Calculated properties

According to DFT-HSE06, an O atom (bonded to 3 Al at 1.78 to 1.80 Å; 2.3 Å from the defect's centre; 2.8 Å into the amorphous Al2O3 from the interface) at an O vacancy (charge +1; spin moment 1 μB; 2.6 Å into the amorphous Al2O3 from the interface) in a stack of a-Al2O3 on a-SiO2 (remark: one small model of the interface) has an IAO partial charge on O in the ground state of -0.89 e.
At the ωB97X-D3(BJ) level, the TaI5 + HBr → TaBrI4 + HI protolysis transition state in the gas phase (on the S = 0 spin surface) shows an absolute value of the imaginary frequency of 529 cm⁻¹ and a net charge of the first reactant fragment from Hirshfeld population analysis of 0.02 e.
At the r²SCAN ΔSCF on r²SCAN+rVV10 geometries level, a C atom (in C7H9Mn; bonded to 3 C and Mn) of the adsorbed product of the step O-H* + Mn(EtCp)2 → O-Mn(EtCp)* + EtCpH on SiO2(101) (α-cristobalite, single SiOH: 4.9 nm⁻²) (adsorbed at an areal density of 0.61/nm²) (remark: its lab check passed, but had no case like this; the product may have lower forms) shows a C 1s BE (vs. E_vac of the adsorbate-free surface, one-point calibration to experiment) of 289.53 eV.
At the DFT-r2SCAN level, W occupying Al sites at the coincidence-lattice interface of RuAl(110) against Ta-terminated TaN(0001) (WC structure) (solute on the most open Al site, one per 1.51 nm², 6:10 cell match, 24.7° rotation, TaN strain 1.6% and -0.5%) (remark: not checked against measurements; an idealized interface, with no sites tried inside the TaN) shows an energy change on moving the solute from a substitutional site in bulk RuAl to the segregation site of 0.67 eV.